Formula & Space group & Method & Result \\
\hline
Sn3CuSr3 & C2/m, #12 & DFT (r2SCAN) & nearest neighbours (Cu–Sn) 2.77 Å; nearest neighbours (Sn–Sn) 2.93 Å; nearest neighbours (Sr–Sn) 3.35 Å \\
Sc4SnSiN & Cmcm & DFT (r2SCAN) & mean Bader charge (Sc) 1.55 e; mean Bader charge (Sn) -2.05 e; mean Bader charge (Si) -2.17 e; mean Bader charge (N) -1.98 e \\
Sn4RhNi3Ca2 & P-4m2, #115 & DFT (r2SCAN) & electrons per atom (filled shells, Ni 3d) 9.0; band centre from the Fermi level (filled shells, Ni 3d) -1.80 eV; electrons per atom (filled shells, Rh 4d) 8.5; band centre from the Fermi level (filled shells, Rh 4d) -2.51 eV; electrons per atom (filled shells, Sn 5s) 1.5; band centre from the Fermi level (filled shells, Sn 5s) -7.76 eV \\
Zn2IrBa2 & C2/m, #12 & DFT (r2SCAN) & mean Bader basin volume (Ba) 30.3 Å³; mean Bader basin volume (Ir) 32.4 Å³; mean Bader basin volume (Zn) 27.6 Å³ \\
CuScB4 & Pbam, #55 & DFT (r2SCAN) & interband ε2 (3 eV) 11; interband ε2 (5 eV) 8.2 \\
Sb2AsP & Pm & r²SCAN+rVV10 & interband ε2 (3 eV) 22; interband ε2 (5 eV) 6.5 \\
PdFe2Sc8 & C2/m, #12 & DFT (r2SCAN) & states at the Fermi level 0.68 per eV per atom \\
ScTi2Ga4 & I4/mmm & DFT (r2SCAN) & electrons per atom (filled shells, Sc 3d) 1.8; band centre from the Fermi level (filled shells, Sc 3d) -1.57 eV; electrons per atom (filled shells, Ti 3d) 3.0; band centre from the Fermi level (filled shells, Ti 3d) -1.61 eV; electrons per atom (filled shells, Ga 4s) 1.1; band centre from the Fermi level (filled shells, Ga 4s) -6.83 eV \\